{"formula": "chalcopyrite-type CuPN2", "case": "(110) surface plane, 6.2 Å thick layer", "xc": "LDA", "ionization potential (IP) [eV]": 5.9}
{"formula": "Ru2Pt2NiAl5", "sg": "No. 99", "case": "(110) surface plane, 4.4 Å thick layer", "xc": "PBEsol", "calculated Eg [eV]": 0.0}
{"formula": "Sn2CGe", "sg": "No. 156", "case": "(11-20) surface plane, 7.9 Å thick layer", "xc": "PBEsol", "remark": "doubtful: it includes the strain energy of another functional's geometry", "surface energy σ [J/m2]": 0.5}
{"formula": "CdZnGe2O6", "sg": "R3", "xc": "PBEsol", "electron effective mass [m_e]": 0.18}